Calculated properties

At the DFT (r2SCAN) level, Al replacing Ir at the coincidence heterointerface of IrAl(110) and the Ta-terminated (0001) face of WC-prototype TaN (most stable site, one antisite atom per 1.14 nm², matched at 9:16 surface cells, rotated by 5.9°, TaN strained by -0.4% and -4.2%) (remark: an idealized interface, with no sites tried inside the TaN) shows a shortest Al-Al bond length at the antisite atom of 2.58 Å, a distance from the Al antisite atom to the nearest Ta atom of 2.68 Å, a distance from the Al antisite atom to the nearest Ir atom of 2.92 Å and a Voronoi cell volume of the Al antisite atom of 14.9 Å3.
At the DFT (r2SCAN) level, Al substituting for Co at the coincidence interface of CoAl(110) with Si-terminated 3C-SiC(111) (most stable site, one antisite atom per 0.90 nm², matched at 8:11 surface cells, rotated by 12.4°, SiC strained by 3.1% and -3.3%) (remark: an idealized interface, with no sites tried inside the SiC; the host has moments that may be an artifact; may not be fully relaxed; the interface was relaxed in a higher electronic state) shows a shortest Al-Al bond length at the antisite atom of 2.54 Å, a distance from the Al antisite atom to the nearest Co atom of 2.56 Å, a distance from the Al antisite atom to the nearest Si atom of 2.58 Å, a distance from the Al antisite atom to the nearest C atom of 2.63 Å, a net Bader charge of the antisite Al of 1.18 e and a Voronoi cell volume of the Al antisite atom of 13.5 Å3.
At the DFT (r2SCAN) level, substitutional Al on the Sc site at the Σ5 (310)[001] symmetric tilt grain boundary in L1₂-ordered Al₃Sc (most stable site, one antisite atom per 1.06 nm²) shows a shortest Al-Al bond length at the antisite atom of 2.85 Å, a distance from the Al antisite atom to the nearest Sc atom of 3.16 Å, a net Bader charge of the antisite Al of 0.17 e and a Voronoi cell volume of the Al antisite atom of 20.5 Å3.